Q: What does LDA give for (Mg, Si)-codoped w-AlN with Mg on 16.7% and Si on 16.7% of cation sites (single-domain (0001) epitaxial film, 0% biaxial strain, alloy modeled by one Al<sub>32</sub>Mg<sub>8</sub>Si<sub>8</sub>N<sub>48</sub> SQS) (remark: the same calculation in r2SCAN+rVV10 missed its lab check)?
A: The clamped-film piezoelectric coefficient d<sub>33</sub>,f along the film normal is 4.71 pm/V.

Q: What does PBEsol give for wurtzite AlN doped with 16.7% B on the cation sites (single-domain (0001) epitaxial film, 0% biaxial strain, alloy modeled by one Al<sub>40</sub>B<sub>8</sub>N<sub>48</sub> SQS) (remark: the same calculation in r2SCAN+rVV10 missed its lab check)?
A: The clamped-film piezoelectric coefficient d<sub>33</sub>,f along the film normal is 3.61 pm/V.

Task: estimate the LDA result for wurtzite AlN with In on 33.3% of the cation sites ((0001) film at -3% biaxial strain, one quasi-random Al32In16N48 cell, single domain) (remark: the same calculation in r2SCAN+rVV10 missed its lab check).
Answer: clamped-film piezoelectric coefficient d<sub>33</sub>,f along the film normal 2.26 pm/V

Task: estimate the LDA result for polar orthorhombic (Pca21) ZrO2 with Nd on 6.25% of the cation sites and compensating vacancies on 1.56% of the O sites ((001) film at +2% biaxial strain, one quasi-random Zr30Nd2O63 cell, single domain, axis 1 the long one and 3 along the polarization as counted from fluorite) (remark: not checked against measurements).
Answer: clamped-film piezoelectric coefficient d<sub>33</sub>,f along the film normal -7.19 pm/V

Task: estimate the PBEsol result for polar orthorhombic (Pca21) ZrO2 with N on 3.12% of the anion sites and compensating vacancies on 1.56% of the O sites ((001) film at 0% biaxial strain, Zr32O61N2 cell, single domain, axis 1 the long one and 3 along the polarization as counted from fluorite) (remark: not checked against measurements).
Answer: clamped-film piezoelectric coefficient d<sub>33</sub>,f along the film normal -3.19 pm/V

Task: estimate the r2SCAN+rVV10 result for wurtzite Al0.75Sc0.25N with La on 16.7% of the cation sites ((0001) film at +1% biaxial strain, one quasi-random Al28Sc12La8N48 cell, single domain) (remark: this method missed its lab check).
Answer: clamped-film piezoelectric coefficient d<sub>33</sub>,f along the film normal 11.23 pm/V

Task: estimate the PBEsol result for polar orthorhombic (Pca21) Hf0.5Zr0.5O2 with Ga on 12.5% of the cation sites and Ta on 12.5% of the cation sites (stress-free, one quasi-random Hf12Zr12Ga4Ta4O64 cell, single domain, axis 1 the long one and 3 along the polarization as counted from fluorite) (remark: not checked against measurements; functionals disagree widely).
Answer: d33,f (clamped film, along c) -5.27 pm/V

Q: What does LDA give for polar o-Hf<sub>0.5</sub>Zr<sub>0.5</sub>O<sub>2</sub> with 3.12% of the cations replaced by Ba and 1.56% of the O sites left vacant as compensation (one Zr<sub>16</sub>Hf<sub>15</sub>BaO<sub>63</sub> quasi-random supercell as a single-domain (111) film, equibiaxial strain of -3%, Voigt axes set with 1 on the long axis and 3 on the polarization vector counted from the fluorite structure) (remark: not checked against measurements)?
A: The clamped-film piezoelectric coefficient d<sub>33</sub>,f along the film normal is -4.50 pm/V.